Calculated properties

Calculations on monoclinic HfMg2SiO6 (space group Cc) with MACE-MPA-0 (machine-learned potential) yield an E_f of -3.06 eV atom⁻¹.
Calculations on monoclinic Al2In4B2Sb3As5 (space group Pm) with DFT-PBEsol yield an E_f of 0.06 eV atom⁻¹.
Calculations on tetragonal TiZrBa2O6 (space group P4mm) with DFT-PBEsol (remark: doubtful: it includes the strain energy of another functional's geometry) yield an E_f of -3.28 eV atom⁻¹.
With MS2, we obtain for tetragonal LuAlO3 (LuAP) (space group I4/mcm) (remark: doubtful: it includes the strain energy of another functional's geometry) an E_f of -3.49 eV atom⁻¹.
Calculations on monoclinic Pb2GeSi5 (space group Cm) with MACE-MPA-0 (machine-learned potential) yield an E_f of 0.27 eV atom⁻¹.
Calculations on L21 SnNi2Mg with DFT-PBE yield an E_f of -0.28 eV atom⁻¹.
Calculations on trigonal KRbGeF6 (space group P3m1) with SevenNet-l3i5 (machine-learned potential) yield an E_f of -2.80 eV atom⁻¹.
With revPBE+D3(BJ), we obtain for trigonal Sn3SiSe8 (space group P-3m1) (remark: doubtful: it includes the strain energy of another functional's geometry) an E_f of -0.35 eV atom⁻¹.
Calculations on monoclinic Pt2EuB2 (space group C2/c) with PBE+U yield an E_f of -0.60 eV atom⁻¹.
Calculations on monoclinic GaAlIn3N5 (space group Cm) with MACE-MPA-0 (machine-learned potential) yield an E_f of -0.33 eV atom⁻¹.
Calculations on a 2D slab of Al4Se3S with PBE+D3(BJ) (remark: doubtful: it includes the strain energy of another functional's geometry) yield an E_f of -0.67 eV atom⁻¹.
Calculations on tetragonal Li3GaN2 (lithium gallium nitride) (space group I41/amd) with PET-OMat-S+D3(BJ) (machine-learned potential) yield an E_f of -0.47 eV atom⁻¹.